DFT results

gas-phase dissociative electron attachment e⁻ + InH2(hmds) → InH(hmds) + H⁻, hmds: bis(trimethylsilyl)amido by ωB97M-V//ωB97X-D3(BJ) (remark: not checked against measurements) => thermochemical threshold at 0 K 2.23 eV
an isolated pair of neutral K and Se atoms, lowest electronic state found, the interaction energy over the bare nuclei's repulsion by scalar-relativistic r²SCAN (remark: not checked against measurements) => screening function at an interatomic distance of 0.5 Å 0.0654, screening function at an interatomic distance of 0.6 Å 0.0436, screening function at an interatomic distance of 0.7 Å 0.0311, screening function at an interatomic distance of 0.8 Å 0.0231, screening function at an interatomic distance of 0.9 Å 0.0173, screening function at an interatomic distance of 1 Å 0.0128
Si3Ge (P-4m2) with In on 0.694% of the Si sites (2.5×10²⁰ cm⁻³), ordered alloy, periodic array of neutral dopants, site beside 2 Si and 2 Ge, at the undoped r2SCAN lattice, site symmetry mm2, no spin-orbit coupling by TASK on r²SCAN geometries (remark: not checked against measurements; another form is close in energy, and other methods may prefer it) => free-hole count per dopant 1
SiHCl3* dissociation to SiHCl2* + Cl* over the hexagonal MoSi2(10-11) surface with Si termination by harmonic transition-state theory on r²SCAN+rVV10//rev-vdW-DF2 (remark: the same calculation in rev-vdW-DF2 missed its lab check on barriers; the saddle is mainly another motion than the bond's breaking; further bonds break past the saddle) => lg(k_fwd/s⁻¹) at 200 °C 8.4, lg(k_fwd/s⁻¹) at 300 °C 9.0, lg(k_fwd/s⁻¹) at 400 °C 9.5, log10(k_rev/s⁻¹) at 300 °C, per site at unit coverages 2.1, log10 of the reaction probability per gas-surface collision at 300 °C -3.6
an isolated pair of neutral He and Ta atoms, lowest electronic state found by scalar-relativistic r²SCAN => HOMO level at 0.35 Å separation -4.11 eV, HOMO level at 0.4 Å separation -3.80 eV, HOMO level at 0.45 Å separation -4.99 eV, HOMO level at 0.5 Å separation -5.03 eV, HOMO level at 0.6 Å separation -4.71 eV, HOMO level at 0.7 Å separation -4.40 eV
InP (space group F-43m) doped with 3.1×10²⁰ cm⁻³ Se occupying 1.56% of the P sublattice, periodic impurity array (q = 0), undoped r2SCAN+rVV10 latt. params., w/o SOC by DFT (r2SCAN) (remark: the same calculation in HSE06 missed its lab check; the sampled k-points may miss some valleys) => Fermi energy EF above the valence-band maximum (VBM) 1.886 eV, optical band gap widening 0.883 eV, optical m* for n-type carriers 0.262 m0, unscreened plasma energy ħω_p 1.27 eV
HfF4 adsorbed on Si(100)-(2×1), with one Cl on each dimer atom, coverage 0.85 per nm², reacted: HfF4Cl (with Cl from the surface, on Si) by r²SCAN+rVV10 (remark: not checked against measurements; other products may be lower) => ΔE_ads, reactive, from the gas phase (exothermic < 0) -0.79 eV
reaction Ru(chd)(CO)3* → Ru(cyclo[CH2CHCHCHCHCH])(CO)3* + H* on Ru(0001) precovered with 10.1 H per nm², 1.59 nm² cell, chd: 1,3-cyclohexadiene by rev-vdW-DF2 (remark: this method missed its lab check on clean surfaces' barriers; the search may have missed a lower arrangement of the layer) => barrier height from the adsorbed reactant to the transition state 0.88 eV, saddle-point energy with respect to the gaseous reactant -2.25 eV, change in transition-state energy from the clean surface, with both energies relative to the gas 0.94 eV